Computed values

TaW₂MoB₄ (space group Pmm2) by r2SCAN => N_5d(E_F) of Ta in states/(eV·Ta atom) 0.47, N_5d(E_F) of W in states/(eV·W atom) 0.55, N_4d(E_F) of Mo in states/(eV·Mo atom) 0.64, N_2p(E_F) of B in states/(eV·B atom) 0.080